Calculated properties

ZrSnS2 (No. 194) was studied in r2SCAN, where its total magnetic moment per atom equals 0.17 μB/atom.